DD-RSH-CAM run on ordered PbZr0.5Ti0.5O3 (space group R3m), F(O), 9b site, 1 Ti and 1 Zr neighbors at an average distance of 2.05 Å (remark: a further charge may be stable; this method missed its lab check) finished: highest stable charge = 1 e, lowest stable charge = 0.00 e